First-principles data

| Formula | Symmetry | Case | Functional | Remark | Result |
|---|---|---|---|---|---|
| Ti | No. 194 | unsupported nanowire of diameter 1.02 nm with its axis along [10-10], made, 24-atom repeat unit | RPBE on rescaled r2SCAN geometries | - | largest atomic magnetic moment 0.95 μB; lowest atomic magnetic moment (negative if opposed to the largest) -0.95 μB; net sum of the atomic magnetic moments (per 24-atom cell) 0.00 μB |
| Co | No. 225 | unsupported nanowire of diameter 1.27 nm with its axis along [110], made, 30-atom repeat unit | RPBE on rescaled PBEsol geometries | - | largest atomic magnetic moment 1.85 μB; lowest atomic magnetic moment (negative if opposed to the largest) 1.63 μB; net sum of the atomic magnetic moments (per 30-atom cell) 52.14 μB |
| Al-Sc compound Al$_{2}$Sc | No. 227 | unsupported nanowire of diameter 0.8 nm with its axis along [110], made, 15-atom Al$_{10}$Sc$_{5}$ repeat unit | PBEsol on rescaled r2SCAN geometries | - | largest atomic magnetic moment 0.34 μB; lowest atomic magnetic moment (negative if opposed to the largest) 0.00 μB; net sum of the atomic magnetic moments (per 15-atom cell) 1.07 μB |
| Ni2Al3 | P-3m1 | free-standing 0.42 nm diameter [0001] nanowire, 5 atoms per repeat, as Al3Ni2 | DFT-r2SCAN | magnetic here, unlike the bulk, perhaps spuriously; another spin state competes | largest atomic magnetic moment 0.02 μB; lowest atomic magnetic moment (negative if opposed to the largest) -0.02 μB; net sum of the atomic magnetic moments (per 5-atom cell) 0.00 μB |